Relaxed structures from a DFT study of these cases:
- C on O's site with added F near the interface of amorphous HfO2 on amorphous InGaZnO4
- C on O's site near the interface of amorphous HfO2 on amorphous InGaZnO4

They can include metastable forms and reference structures, such as a clean host or a free molecule. Learned potentials proposed many of the starting structures, and made any amorphous part.

A periodic cell (CGa20Hf40In20O159Zn20, charge -1, net moment 1 μB), relaxed in HSE06:
260
Lattice="11 0 0 0 11 0 0 0 26.3517" pbc="T T T"
O 7.884 1.088 0.059
O 6.045 8.432 0.115
In 1.706 9.342 0.251
O 4.352 5.747 0.429
O 5.173 0.113 0.479
Ga 0.848 4.354 0.718
O 3.422 8.304 0.665
In 9.55 2.149 0.909
O 10.371 5.623 0.878
Zn 5.216 2.05 1.015
O 0.185 7.992 1.13
O 7.651 9.815 1.519
Zn 6.963 7.501 1.591
O 7.176 5.435 1.696
In 4.833 9.591 1.814
In 1.869 1.06 1.923
In 9.691 9.566 1.876
O 0.732 10.319 1.861
O 0.752 2.865 1.993
O 1.833 5.401 1.963
Zn 7.259 0.622 2.069
O 3.632 2.168 2.213
Ga 8.992 5.532 2.229
In 3.625 6.636 2.19
O 8.77 7.473 2.311
O 6.604 2.445 2.369
Ga 0.643 6.791 2.47
O 9.231 3.688 2.643
O 9.25 0.899 2.67
O 5.342 7.776 2.774
O 3.193 10.461 2.819
Zn 2.942 3.809 2.884
Zn 6.195 4.237 2.961
O 1.972 7.854 3.12
O 5.841 10.871 3.404
O 4.483 4.938 3.456
O 10.454 5.948 3.629
Ga 1.625 9.645 3.589
Zn 4.209 0.939 3.725
Zn 8.149 2.467 3.846
In 0.091 3.867 3.805
O 10.288 9.324 3.931
O 1.215 0.626 4.116
O 7.653 6.027 4.527
In 9.101 7.631 4.52
In 10.189 0.394 4.625
O 1.986 4.054 4.561
In 5.783 7.227 4.742
Ga 6.822 10.415 4.864
O 6.756 3.334 4.995
O 3.676 6.911 4.965
O 7.273 8.685 4.973
O 8.163 0.707 5.235
O 10.216 2.649 5.208
O 3.728 1.707 5.412
O 2.062 9.479 5.441
In 3.608 4.907 5.526
Ga 7.253 4.855 5.896
Zn 5.427 2.189 6.048
In 2.002 0.64 6.135
Ga 3.004 8.083 6.168
O 5.971 0.121 6.345
O 5.629 5.662 6.284
O 9.92 7.538 6.448
O 10.943 10.773 6.536
O 4.749 8.546 6.74
Zn 0.375 8.839 6.794
Ga 10.628 3.061 6.969
Ga 7.753 1.017 7.099
O 0.093 4.788 7.359
O 8.358 4.911 7.36
O 1.798 7.48 7.392
O 3.267 4.555 7.519
Ga 9.784 6.107 7.548
Ga 4.879 10.202 7.522
O 0.986 1.933 7.651
O 6.491 2.305 7.66
Zn 5.539 7.005 7.713
O 3.131 10.746 7.745
O 9.192 2.177 7.782
Zn 1.726 5.653 8.109
O 8.446 10.602 8.058
In 10.356 0.425 8.511
O 7.186 7.325 8.637
O 0.626 9.617 8.899
In 7.774 3.554 8.973
O 5.756 10.539 9.08
Zn 1.987 2.304 9.245
Ga 4.19 4.585 9.179
O 4.43 6.551 9.207
Zn 5.526 1.53 9.345
O 10.324 6.682 9.272
In 7.574 9.205 9.263
Ga 2.412 10.06 9.335
O 3.91 2.695 9.516
O 6.041 4.603 9.694
O 2.421 5.375 10.073
Ga 10.933 8.335 10.057
O 3.683 9 10.1
O 7.154 2.069 10.281
O 2.193 0.541 10.363
O 9.244 3.948 10.405
O 9.935 0.828 10.5
In 6.328 6.572 10.481
Ga 3.183 7.176 10.53
O 9.283 8.929 10.585
Ga 9.706 5.678 10.718
O 1.085 2.789 10.916
O 1.431 7.888 11.043
O 6.52 8.728 11.06
Ga 5.023 9.898 11.211
In 8.065 0.562 11.394
O 8.188 6.325 11.517
Zn 0.608 0.623 11.557
In 3.557 1.75 11.611
Ga 1.686 4.375 11.574
C 5.509 0.763 11.764
O 4.566 6.664 11.839
O 0.061 5.288 11.883
Zn 6.344 2.664 12.127
O 3.438 3.847 12.088
In 9.893 3.124 12.268
In 8.571 8.33 12.521
O 0.39 9.949 12.567
Ga 4.437 5.139 12.832
O 4.258 9.343 12.832
Ga 1.069 8.305 12.948
O 8.06 2.057 12.96
O 6.105 4.333 13.103
O 8.246 10.38 13.083
O 10.82 1.548 13.227
O 2.68 0.999 13.342
O 10.399 7.476 13.33
O 2.019 6.704 13.447
Zn 7.746 5.581 13.518
Zn 5.506 8.117 13.5
O 1.22 3.911 13.566
O 7.197 7.426 13.73
O 9.441 4.507 13.877
Zn 10.226 10.694 13.868
Hf 0.228 5.68 14.055
Zn 3.275 10.294 14.157
Hf 1.446 2.12 14.43
Hf 7.491 0.899 14.671
O 4.255 5.49 14.656
O 1.86 8.832 14.771
O 5.702 2.227 15.117
Hf 2.981 7.106 15.264
Hf 5.642 4.206 15.391
O 4.735 8.136 15.351
O 9.031 10.848 15.445
O 7.36 5.073 15.523
O 0.725 0.302 15.558
O 8.494 2.304 15.744
O 2.924 2.599 15.844
O 1.659 5.626 15.818
O 10.205 5.973 15.844
O 6.13 10.799 15.76
O 0.162 2.784 15.936
Hf 9.172 4.247 16.12
O 3.416 10.677 16.078
Hf 4.535 1.239 16.533
Hf 10.074 1.143 16.587
Hf 1.317 9.702 16.709
Hf 5.814 9.027 16.788
O 7.499 8.05 16.942
O 2.395 7.824 17.149
O 10.789 8.236 17.122
O 5.42 4.321 17.348
Hf 1.764 3.337 17.447
Hf 0.571 6.374 17.395
O 10.869 4.326 17.634
O 8.301 4.652 17.899
O 10.47 10.578 17.858
O 5.082 7.409 17.957
O 5.848 1.472 18.06
Hf 9.04 8.762 18.136
Hf 6.721 6.113 18.196
O 9.345 1.976 18.305
O 3.475 2.285 18.264
O 2.259 10.248 18.355
O 2.084 5.138 18.538
O 5.097 9.921 18.546
O 1.04 1.948 18.616
O 7.955 10.4 18.593
Hf 3.527 8.502 19.025
Hf 5.208 3.216 19.154
O 8.105 7.202 19.211
Hf 9.798 3.794 19.274
O 10.579 6.13 19.304
Hf 9.645 0.431 19.646
Hf 2.544 0.841 19.672
O 5.82 5.3 19.732
O 1.664 7.778 19.715
Hf 6.296 0.247 19.755
O 9.97 8.905 19.989
O 6.828 2.528 20.18
Hf 1.363 5.767 20.346
O 4.546 1.277 20.379
O 8.606 4.798 20.508
O 0.493 0.175 20.612
O 2.975 9.932 20.628
O 0.402 4.033 20.701
O 4.246 7.606 20.682
O 9.678 2.219 20.755
O 4.157 3.83 20.794
O 8.091 0.179 20.94
Hf 9.252 6.707 20.895
Hf 0.783 9.125 21.039
O 2.255 1.999 21.377
O 5.976 9.922 21.457
Hf 4.652 5.721 21.602
Hf 7.53 3.572 21.743
O 0.149 7.022 21.748
Hf 0.364 2.251 21.862
O 7.91 7.831 21.879
O 2.525 5.919 21.972
Hf 4.112 2.335 22.315
O 6.491 5.22 22.298
Hf 4.171 9.229 22.256
Hf 7.888 9.782 22.4
O 2.063 8.685 22.609
O 10.058 9.56 22.582
O 4.025 0.236 22.848
O 8.929 5.615 22.845
O 6.151 2.447 22.885
O 5.075 7.395 23.101
O 4.131 4.291 23.214
O 8.707 2.894 23.25
Hf 1.523 6.953 23.43
O 0.584 0.831 23.454
O 0.387 3.403 23.52
Hf 7.236 6.732 23.562
O 8.495 0.121 24.023
O 7.233 8.777 24.12
O 3.236 2.122 24.296
Hf 9.671 4.435 24.339
Hf 10.387 10.426 24.375
O 3.958 9.283 24.504
O 6.106 0.334 24.587
Hf 7.307 2.01 24.57
O 0.085 6.035 24.591
O 2.949 6.353 24.689
Hf 4.11 0.254 24.873
O 5.883 5.865 24.9
O 0.605 8.651 24.903
Hf 1.181 2.076 24.996
Hf 3.971 4.377 25.174
O 8.495 6.38 25.237
Hf 4.571 7.44 25.316
O 8.197 3.642 25.569
O 5.528 3.103 25.754
Hf 7.27 10.044 25.786
O 10.788 0.815 25.923
O 10.71 3.346 25.935
Hf 10.152 7.293 25.859
O 9.292 9.261 25.894
O 2.228 3.711 25.998
O 2.367 0.393 26.123
Zn 6.804 4.814 26.26

A periodic cell (CGa20Hf40In20O159Zn20, charge -1, net moment 1 μB), relaxed in HSE06:
260
Lattice="11 0 0 0 11 0 0 0 26.3517" pbc="T T T"
O 7.846 1.083 0.056
O 6.051 8.436 0.099
In 1.723 9.345 0.223
O 4.359 5.76 0.444
O 5.187 0.107 0.453
Ga 0.882 4.373 0.724
O 3.433 8.313 0.675
In 9.508 2.199 0.875
O 10.4 5.644 0.903
Zn 5.272 2.038 0.996
O 0.207 8.016 1.111
O 7.656 9.803 1.518
Zn 7.014 7.56 1.589
O 7.218 5.473 1.669
In 4.853 9.6 1.807
O 0.776 10.334 1.839
In 1.907 1.079 1.912
In 9.721 9.614 1.853
O 0.825 2.902 2.009
O 1.864 5.428 1.958
Zn 7.306 0.627 2.069
O 3.688 2.17 2.18
In 3.649 6.648 2.228
Ga 9.017 5.546 2.259
O 8.821 7.492 2.301
O 6.648 2.457 2.384
Ga 0.656 6.805 2.446
O 9.299 0.878 2.6
O 9.254 3.693 2.647
Zn 2.961 3.807 2.836
Zn 6.197 4.261 2.817
O 5.382 7.791 2.76
O 3.239 10.486 2.812
O 1.981 7.866 3.112
O 4.527 4.899 3.419
O 5.881 10.887 3.372
Ga 1.661 9.66 3.549
O 10.489 5.956 3.63
Zn 4.27 0.981 3.709
In 0.136 3.885 3.816
Zn 8.181 2.504 3.88
O 10.34 9.342 3.899
O 1.278 0.654 4.075
O 2.046 4.022 4.534
O 7.688 6.016 4.467
In 9.154 7.645 4.503
In 10.253 0.417 4.567
In 5.837 7.227 4.718
Ga 6.9 10.421 4.797
O 3.72 6.86 4.853
O 7.327 8.69 4.938
O 6.837 3.262 5.13
O 8.236 0.697 5.186
O 10.241 2.629 5.169
O 3.82 1.74 5.418
O 2.155 9.491 5.387
In 3.658 4.867 5.496
Ga 7.302 4.872 5.862
Ga 3.052 8.04 6.043
In 2.087 0.65 6.071
Zn 5.525 2.168 6.112
O 5.663 5.657 6.244
O 6.052 0.149 6.276
O 9.976 7.528 6.413
O 0.047 10.737 6.44
O 4.809 8.495 6.62
Zn 0.46 8.791 6.72
Ga 10.665 3.062 6.939
Ga 7.85 0.961 7.069
O 0.214 4.793 7.114
O 8.431 4.899 7.282
O 1.89 7.437 7.294
Ga 4.97 10.15 7.389
O 3.321 4.572 7.506
Ga 9.886 6.048 7.477
O 1.065 1.933 7.56
O 9.25 2.122 7.728
Zn 5.561 6.989 7.69
O 3.26 10.773 7.682
O 6.604 2.179 7.862
O 8.561 10.537 7.972
Zn 1.752 5.64 8.088
In 10.484 0.339 8.369
O 7.228 7.3 8.558
O 0.791 9.555 8.781
O 5.881 10.429 8.919
In 7.892 3.55 8.983
Zn 2.112 2.231 9.123
Ga 4.284 4.546 9.132
O 10.591 6.648 9.147
O 4.531 6.463 9.237
In 7.671 9.174 9.203
Ga 2.542 10.033 9.239
Zn 5.485 1.425 9.287
O 3.972 2.704 9.442
O 9.776 4.119 9.598
O 6.152 4.506 9.645
Ga 0.088 8.285 9.929
O 3.732 8.881 10.008
O 2.447 5.409 10.125
O 2.326 0.479 10.315
O 10.342 0.829 10.309
In 6.42 6.507 10.412
O 9.419 8.824 10.38
Ga 9.837 5.665 10.574
Ga 3.235 7.11 10.563
O 1.425 2.838 10.846
O 6.564 8.626 10.988
O 8.19 2.71 11.115
O 1.477 7.886 11.082
Ga 5.018 9.723 11.146
C 5.406 0.634 11.17
In 10.335 2.729 11.162
O 8.289 6.241 11.34
Zn 0.791 0.275 11.535
In 3.621 1.814 11.583
In 7.495 0.787 11.651
Ga 1.818 4.434 11.683
O 10.973 5.012 11.862
O 4.648 6.651 11.892
O 3.611 3.872 12.104
In 8.617 8.295 12.271
O 0.343 9.877 12.694
O 8.401 10.319 12.671
O 4.248 9.359 12.806
Zn 7.829 3.574 12.873
Ga 4.613 5.123 12.902
O 10.726 1.622 12.994
Ga 0.976 8.2 12.969
O 2.611 1.022 13.248
O 10.328 7.302 13.229
O 7.178 1.801 13.425
O 1.901 6.57 13.446
O 6.294 4.618 13.499
Zn 5.471 8.123 13.512
O 1.301 3.899 13.578
O 7.267 7.713 13.712
Zn 9.966 10.86 13.682
Hf 0.1 5.529 14.025
O 9.129 4.557 14.055
Zn 3.137 10.268 14.065
Zn 7.831 6.058 14.237
Hf 1.253 2.057 14.341
O 4.129 5.398 14.713
O 1.775 8.734 14.741
Hf 7.113 1.075 15.188
Hf 2.871 7.024 15.261
O 4.67 8.017 15.334
O 5.367 2.318 15.426
O 8.812 10.999 15.38
O 0.535 0.304 15.483
Hf 5.563 4.289 15.544
O 2.647 2.438 15.895
O 10.937 2.821 15.856
O 1.582 5.546 15.879
O 10.15 5.994 15.86
O 5.768 10.749 15.871
O 8.248 2.467 16.019
O 7.22 5.343 16.001
O 3.133 10.62 15.985
Hf 9.135 4.284 16.3
Hf 9.943 1.144 16.568
Hf 4.215 1.166 16.662
Hf 1.251 9.732 16.655
Hf 5.71 8.923 16.811
O 7.447 8.059 16.944
O 2.32 7.809 17.142
O 10.719 8.237 17.132
Hf 1.658 3.355 17.445
Hf 0.533 6.405 17.431
O 5.266 4.39 17.478
O 10.801 4.33 17.666
O 10.414 10.593 17.808
O 5.026 7.373 17.999
O 5.735 1.459 18.058
O 8.288 4.586 18.103
Hf 8.984 8.758 18.144
Hf 6.713 6.063 18.194
O 9.306 1.947 18.349
O 3.364 2.298 18.304
O 2.2 10.302 18.319
O 4.993 9.909 18.531
O 2.034 5.138 18.566
O 7.892 10.41 18.564
O 0.938 2.005 18.666
Hf 3.459 8.494 19.039
Hf 5.137 3.204 19.186
O 8.103 7.181 19.21
O 10.555 6.127 19.341
Hf 9.799 3.734 19.356
Hf 6.24 0.248 19.739
Hf 9.621 0.394 19.654
Hf 2.454 0.836 19.711
O 1.605 7.78 19.712
O 5.849 5.259 19.801
O 9.934 8.995 19.975
O 6.769 2.48 20.174
O 4.476 1.27 20.384
Hf 1.337 5.761 20.373
O 0.485 0.176 20.622
O 8.651 4.752 20.637
O 2.916 9.921 20.62
O 4.199 7.601 20.687
O 9.658 2.167 20.801
O 4.107 3.836 20.821
O 0.388 4.03 20.763
O 8.041 0.173 20.919
Hf 9.225 6.686 20.931
Hf 0.745 9.124 21.06
O 2.215 2.006 21.406
O 5.933 9.922 21.448
Hf 4.64 5.725 21.619
Hf 7.431 3.554 21.729
O 0.123 7.045 21.761
Hf 0.332 2.237 21.898
O 7.87 7.847 21.86
O 2.504 5.93 21.994
Hf 4.067 2.331 22.328
O 6.484 5.227 22.336
Hf 4.139 9.223 22.258
Hf 7.857 9.796 22.39
O 2.042 8.69 22.618
O 10.036 9.577 22.576
O 3.986 0.224 22.844
O 6.097 2.423 22.887
O 8.945 5.727 22.916
O 5.063 7.41 23.103
O 4.12 4.301 23.232
O 8.624 2.966 23.256
O 0.584 0.829 23.471
O 0.344 3.4 23.545
Hf 1.507 6.963 23.453
Hf 7.229 6.76 23.572
O 8.486 0.144 24.012
O 7.242 8.789 24.119
O 3.222 2.115 24.293
Hf 9.668 4.441 24.348
Hf 10.364 10.437 24.378
O 3.927 9.282 24.515
O 6.096 0.323 24.556
Hf 7.257 2.026 24.583
O 0.072 6.041 24.616
O 2.937 6.365 24.706
Hf 4.099 0.254 24.864
O 5.867 5.867 24.896
O 0.589 8.655 24.895
Hf 1.18 2.08 25.019
Hf 4.003 4.388 25.193
O 8.456 6.368 25.309
Hf 4.556 7.447 25.336
O 8.245 3.605 25.634
O 5.559 3.081 25.72
Hf 7.256 10.056 25.784
O 10.76 0.837 25.921
Hf 10.139 7.3 25.881
O 9.286 9.274 25.895
O 10.738 3.376 25.953
O 2.255 3.713 26.001
O 2.36 0.408 26.113
Zn 6.924 4.917 26.21

A periodic cell (CGa20Hf40In20O159Zn20, charge -2), relaxed in HSE06:
260
Lattice="11 0 0 0 11 0 0 0 26.3517" pbc="T T T"
O 7.856 1.087 0.05
O 6.058 8.438 0.105
In 1.732 9.345 0.231
O 5.199 0.104 0.438
O 4.369 5.763 0.449
Ga 0.878 4.38 0.726
O 3.439 8.311 0.675
In 9.508 2.206 0.884
O 10.396 5.644 0.902
Zn 5.28 2.038 0.994
O 0.21 8.016 1.109
O 7.664 9.809 1.514
Zn 7.009 7.539 1.589
O 7.216 5.459 1.676
In 4.859 9.596 1.796
O 0.77 10.337 1.831
In 1.899 1.08 1.906
In 9.721 9.613 1.855
O 0.824 2.905 2.005
O 1.865 5.436 1.95
Zn 7.316 0.629 2.063
O 3.687 2.16 2.158
Ga 9.014 5.542 2.256
In 3.657 6.634 2.252
O 8.821 7.488 2.284
O 6.671 2.449 2.356
Ga 0.655 6.805 2.445
O 9.307 0.88 2.607
O 9.257 3.689 2.649
Zn 2.95 3.794 2.81
O 5.387 7.79 2.76
O 3.237 10.489 2.781
Zn 6.231 4.235 2.867
O 1.975 7.876 3.099
O 5.875 10.884 3.341
O 4.53 4.848 3.397
Ga 1.668 9.668 3.539
O 10.487 5.953 3.626
Zn 4.264 0.976 3.697
In 0.125 3.874 3.827
Zn 8.21 2.476 3.898
O 10.334 9.33 3.894
O 1.276 0.651 4.069
O 2.035 4.006 4.508
O 7.684 6.003 4.451
In 9.153 7.63 4.5
In 10.259 0.392 4.584
In 5.828 7.224 4.724
O 3.697 6.804 4.768
Ga 6.904 10.407 4.757
O 7.333 8.68 4.908
O 6.812 3.257 5.077
O 8.237 0.673 5.181
O 10.218 2.611 5.171
O 2.204 9.493 5.348
O 3.81 1.757 5.392
In 3.669 4.82 5.463
Ga 7.295 4.851 5.843
Ga 3.022 7.984 5.959
In 2.101 0.634 6.072
Zn 5.526 2.132 6.099
O 6.018 0.118 6.209
O 5.658 5.638 6.221
O 9.951 7.496 6.414
O 0.079 10.692 6.434
O 4.798 8.405 6.524
Zn 0.444 8.749 6.752
Ga 10.637 3.031 6.957
Ga 7.839 0.881 7.078
O 0.193 4.762 7.118
O 8.431 4.827 7.248
O 1.866 7.388 7.213
Ga 4.97 10.059 7.308
O 3.319 4.582 7.463
Ga 9.855 6.012 7.476
O 1.055 1.906 7.554
O 9.234 2.066 7.739
Zn 5.556 6.959 7.692
O 3.281 10.728 7.651
O 6.579 2.101 7.833
O 8.614 10.458 7.916
Zn 1.741 5.612 8.072
In 10.5 0.295 8.37
O 7.249 7.2 8.546
O 0.802 9.495 8.778
O 5.949 10.196 8.774
In 7.844 3.475 8.982
Zn 2.11 2.198 9.141
Ga 4.292 4.51 9.083
O 10.553 6.637 9.14
O 4.512 6.424 9.228
In 7.688 9.098 9.156
Ga 2.55 10.029 9.223
Zn 5.483 1.316 9.278
O 3.94 2.721 9.41
O 9.71 4.091 9.583
O 6.147 4.487 9.614
Ga 0.083 8.258 9.963
O 3.709 8.839 9.97
O 2.376 5.435 10.105
O 2.348 0.475 10.293
O 10.4 0.76 10.309
In 6.391 6.481 10.408
O 9.406 8.798 10.381
Ga 9.764 5.649 10.536
Ga 3.207 7.1 10.559
O 1.328 2.833 10.806
O 6.55 8.591 10.982
C 5.386 0.627 11.086
O 8.146 2.659 11.126
In 10.267 2.654 11.123
O 1.458 7.885 11.138
Ga 5.001 9.745 11.076
O 8.241 6.205 11.369
Zn 0.872 0.302 11.564
In 3.74 1.795 11.63
Ga 1.776 4.401 11.618
In 7.323 0.77 11.797
O 10.934 5.04 11.807
O 4.606 6.634 11.885
O 3.567 3.866 12.081
In 8.54 8.325 12.254
O 4.172 9.348 12.742
O 8.407 10.332 12.7
Zn 7.834 3.583 12.843
O 0.398 9.944 12.768
Ga 4.577 5.104 12.886
O 10.703 1.67 13.017
Ga 0.962 8.245 13.021
O 2.562 1.043 13.222
O 10.283 7.358 13.165
O 1.279 3.956 13.548
O 6.276 4.611 13.466
Zn 5.402 8.139 13.463
O 7.321 1.846 13.56
O 1.83 6.595 13.565
O 7.201 7.743 13.714
Zn 9.95 10.915 13.676
Hf 0.012 5.561 13.874
O 9.093 4.609 14.046
Zn 3.11 10.285 14.028
Zn 7.733 6.058 14.156
Hf 1.247 2.112 14.325
O 4.148 5.412 14.695
O 1.764 8.741 14.805
Hf 7.168 1.13 15.311
Hf 2.88 7.001 15.324
O 4.66 8.021 15.33
O 8.867 0.052 15.446
O 5.39 2.353 15.439
O 0.586 0.37 15.522
Hf 5.586 4.319 15.54
O 10.964 2.894 15.85
O 10.355 5.994 15.81
O 2.677 2.466 15.87
O 5.795 10.771 15.885
O 7.248 5.379 15.978
O 3.164 10.638 15.955
O 8.315 2.534 16.105
O 1.852 5.452 16.172
Hf 9.197 4.358 16.278
Hf 4.217 1.19 16.646
Hf 10.014 1.209 16.61
Hf 1.274 9.771 16.653
Hf 5.716 8.936 16.79
O 7.465 8.092 16.951
O 2.349 7.863 17.191
O 10.741 8.249 17.158
Hf 1.736 3.47 17.408
O 5.308 4.425 17.477
Hf 0.608 6.436 17.498
O 10.849 4.381 17.687
O 10.445 10.625 17.836
O 5.762 1.48 18.044
O 5.046 7.393 17.997
O 8.351 4.661 18.083
Hf 9.01 8.794 18.147
Hf 6.739 6.098 18.192
O 3.401 2.354 18.283
O 2.251 10.369 18.305
O 9.338 1.976 18.392
O 5.023 9.919 18.532
O 7.915 10.447 18.579
O 0.976 2.085 18.651
O 2.086 5.155 18.705
Hf 3.472 8.527 19.043
Hf 5.162 3.233 19.18
O 8.124 7.22 19.219
Hf 9.839 3.767 19.358
O 10.579 6.156 19.371
Hf 6.246 0.266 19.729
Hf 9.622 0.419 19.677
Hf 2.45 0.902 19.685
O 1.607 7.812 19.728
O 5.869 5.292 19.798
O 9.945 9.029 19.989
O 6.787 2.503 20.168
O 4.484 1.297 20.369
Hf 1.345 5.787 20.438
O 0.498 0.218 20.623
O 8.658 4.778 20.625
O 2.918 9.949 20.619
O 4.208 7.625 20.691
O 9.659 2.198 20.828
O 4.144 3.854 20.83
O 0.38 4.063 20.815
O 8.037 0.2 20.938
Hf 9.237 6.708 20.936
Hf 0.763 9.161 21.066
O 2.229 2.042 21.412
O 5.939 9.935 21.448
Hf 4.658 5.745 21.62
Hf 7.462 3.564 21.724
O 0.126 7.087 21.798
Hf 0.343 2.257 21.909
O 7.879 7.862 21.871
O 2.528 5.969 22.037
Hf 4.082 2.349 22.327
O 6.499 5.236 22.336
Hf 4.144 9.24 22.252
Hf 7.857 9.812 22.395
O 2.051 8.727 22.63
O 10.04 9.607 22.58
O 3.996 0.241 22.842
O 6.116 2.439 22.882
O 8.954 5.732 22.917
O 5.074 7.418 23.106
O 4.13 4.314 23.237
O 8.64 2.976 23.267
O 0.595 0.84 23.478
Hf 1.51 7.006 23.481
O 0.355 3.41 23.563
Hf 7.236 6.766 23.577
O 8.491 0.159 24.017
O 7.244 8.8 24.124
O 3.234 2.13 24.3
Hf 9.672 4.453 24.359
Hf 10.368 10.451 24.384
O 6.103 0.337 24.547
O 3.941 9.29 24.514
Hf 7.269 2.035 24.579
O 0.077 6.054 24.627
O 2.937 6.38 24.725
Hf 4.106 0.263 24.861
O 5.873 5.875 24.9
O 0.595 8.664 24.899
Hf 1.186 2.09 25.025
Hf 4.001 4.397 25.196
O 8.459 6.374 25.309
Hf 4.565 7.453 25.339
O 8.246 3.615 25.639
O 5.564 3.096 25.723
Hf 7.256 10.067 25.785
O 10.765 0.848 25.927
Hf 10.134 7.308 25.886
O 9.29 9.283 25.892
O 10.736 3.38 25.959
O 2.255 3.722 26.006
O 2.363 0.407 26.107
Zn 6.892 4.893 26.226
